{"formula": "monoclinic CdSnS₂", "sg": "C2/m", "xc": "HSEsol", "cell volume per atom [Å3/atom]": 22}